Simulation summary

Crystal  Space group  Functional  Density of states at the Fermi level [per eV per atom]
ScCuSi  P-62m  r2SCAN  0.16